DFT results

With hybrid DFT (HSE06), we obtain for Hg on Ge's site in rutile GeO2 (space group P42/mnm) (net spin 2 μB at charge 0 and 1 μB at charge -1) (remark: such values missed their lab check) an emission linewidth at 0 K for electron capture by the 0 charge state of 0.60 eV and an emission linewidth at 0 K for hole capture by the -1 charge state of 0.56 eV.
With RPBE on rescaled r2SCAN geometries, we obtain for the defect pair of interstitial nitrogen and off-center chlorine substituting for ruthenium in ruthenium (space group P63/mmc, no. 194) (supercell, N_sites = 96) (remark: not checked against measurements; may include binding to the vacancy beside Cl; the interaction reaches far, so further shells and periodic images may matter) an Eb of the most stable configuration found (Eb > 0 for attraction) of 0.972 eV.
Calculations on the recoil ejection of Si from the surface of bare 4H-SiC(11-20) (kick along the outward normal to the Si atom, which has 3 Si-C bonds to the surface and lies 0.23 Å below the highest atom, 1.07 nm² cell at 0 K) with DFT (r2SCAN) (remark: not checked against measurements) yield a neutral Si removal energy at frozen geometry of 10.95 eV.
With rev-vdW-DF2//r2SCAN+rVV10, we obtain for the etch step *In + *PH2 + HBr(g) → *In-Br + PH3(g) (HBr turning PH2 into PH3; once the site has reacted with 2 HBr) on pristine InP(110) surface (1.47 nm² cell) (remark: not checked against measurements; a better way to the gas may need less; the reference surface relaxed to a lower form) an energy of the desorbed gaseous product relative to its adsorbed state of 1.02 eV.
Calculations on the reaction Ir(hfac)(CO)2* → Ir(CF3C(O)CC(CF3)O)(CO)2* + H* on Ir(211) precovered with 1.1 hfac per nm² (1.82 nm² cell, hfac: hexafluoroacetylacetonate) with harmonic transition-state theory on rev-vdW-DF2 (remark: this method missed its lab check on clean surfaces' barriers; may be too fast, as any rise to the separated fragments isn't counted) yield a log10 of the forward rate constant in s⁻¹ at 200 °C of -1.2, a log10 of the forward rate constant in s⁻¹ at 300 °C of 1.2, a log10 of the forward rate constant in s⁻¹ at 400 °C of 3.0 and a log10 of the reactive sticking probability at 300 °C, assuming no blocking by the layer of 0.0.
Calculations on Nb interstitial migration in CoSi₂ (space group Fm3̄m, cubic) with DFT (r2SCAN) (remark: not checked against measurements) yield a migration barrier in all three dimensions of 2.69 eV and a highest saddle-point energy along the Nb diffusion path relative to bulk Nb of 2.90 eV.
Calculations on vacancy-mediated Pt diffusion in RuSi (space group Pm3̄m, cubic) (on Si's site, paired with a vacancy of Si) with PBEsol on r2SCAN geometries (remark: the same calculation in r2SCAN missed its lab check; an upper bound) yield an Ea for diffusion at constant cv of 2.67 eV.
With TASK on r2SCAN geometries, we obtain for the F-43m InSb host with germanium incorporated at 6.25% of the antimony lattice positions (9.0×10²⁰ cm⁻³) (periodic array of neutral dopants, at the undoped r2SCAN+rVV10 lattice, no spin-orbit coupling) (remark: the same calculation in HSE06 missed its lab check) a calculated energy gap change due to doping, between the band edges of host character of -0.060 eV.
With PBEsol ΔSCF on r2SCAN+rVV10 geometries, we obtain for a C atom (in C3H9ClSbSiTe; bonded to 3 H and Si; one of 3 alike) of the adsorbed product of the step O-SbCl2* + Te(SiMe3)2 → O-SbCl(Te(SiMe3))* + SiMe3Cl (earlier: SbCl3 binds at O-H and loses Cl as HCl) on (101) face of alpha-cristobalite SiO₂ carrying 4.9 hydroxyls per square nanometre as single silanols (coverage 0.61 per nm²) (remark: its lab check passed, but had no case like this; the product may have lower forms; less sure, as electrons probably drifted into a level that the hole pulls down) a C 1s BE (vs. E_vac of the adsorbate-free surface, one-point calibration to experiment) of 289.50 eV.
With r2SCAN+rVV10, we obtain for the reaction H2Se(g) → SeH* + H* (dissociative adsorption) at the two atoms of one dimer (bare Ge and bare Ge) on clean (001) surface of germanium with 2×1 periodicity (2.56 nm² cell) (remark: this method missed its lab check on barriers) an energy barrier measured from the adsorbed state of 0.19 eV, an apparent activation energy (TS relative to the separated reactants) of -0.68 eV and an energy barrier of the reverse step of 1.27 eV.
Calculations on an O atom (bonded to 1 In and 2 Ga; 2.79 Å from the defect) at interstitial H (charge -1; as H on metal; nearest metals Zn at 1.7 Å, Ga at 2.0 Å, Zn at 2.0 Å, Ga at 3.1 Å and Zn at 3.2 Å) in amorphous InGaZnO_x (In/Ga/Zn molar ratio 2/1/2) with DFT (r2SCAN) (remark: such values missed their lab check; a learned potential made the glass; usually not the lowest form at this charge) yield a ¹⁷O quadrupole coupling constant (C_Q) of 4.98 MHz and a quadrupolar asymmetry of 0.27.
With rev-vdW-DF2, we obtain for the reaction Hf(HN(CH3)2)(N(CH3)2)CpN* → Hf(N(CH3)2)CpN* + HN(CH3)2* on Hf/N-terminated HfN(100) (remark: this method missed its lab check; the barrier may be far too high, as the path may not begin at the reactant's lowest pose; no saddle, as the path falls straight to the products) a top of the proposed energy profile, referenced to the adsorbed reactant of 0.78 eV.
Calculations on Cl trapped at a vacancy of Si in Ti5Si3 (space group P63/mcm) (Cl next to 9 Ti and 2 Si) with DFT (r2SCAN) yield a minimum Cl-Ti distance of 2.51 Å, a minimum Cl-Si distance of 3.18 Å and an off-center displacement of Cl from the vacancy at the nearest ideal Si site of 0.12 Å.
Calculations on an O atom (bonded to 3 Ga; 2.52 Å from the defect) at an O vacancy with two H 2.7 and 4.2 Å away (charge +2; as one H on metal and a hydroxyl; the missing O was bonded to 3 Ga; the metals nearest to the vacant site are Ga at 2.0 Å, Ga at 2.1 Å, Ga at 2.4 Å, Ga at 2.8 Å and Ga at 3.4 Å) in Ga-Zn-O in the amorphous phase (Ga:Zn at. ratio 5:1) with DFT (r2SCAN) (remark: not checked against measurements; a learned potential made the glass; without the cell's charged background, about 0.2 eV higher per unit of positive charge; with the core hole its sign may differ) yield an initial-state chemical shift of the O 1s binding energy from its mean in the defect-free film of -0.17 eV and a change in the atom's initial-state O 1s binding energy on introducing the defect of 0.34 eV.
With r2SCAN on HSE06 geometries, we obtain for a N–La defect pair (NO–LaZr) in monoclinic ZrO₂ (space group P2₁/c, monoclinic) (charge +3, spin 1/2, on the O site with 3 Zr at a mean 2.09 Å, about C1 symmetry, nucleus: Zr with 7 O at 2.04 to 2.44 Å, 3.41 Å from the atom with the most spin) an e²qQ/h (⁹¹Zr) of -42.2 MHz and a site spin magnetisation (Voronoi-cell integration) of 0.009 electrons.
With hybrid DFT (HSE06), we obtain for O-site Se (SeO) in trigonal YOF (with the pure elements as reservoirs) (remark: an unsure finite-size correction; not checked against measurements) an energy of formation for net charge +6 with the electron chemical potential at the VBM of -5.08 eV.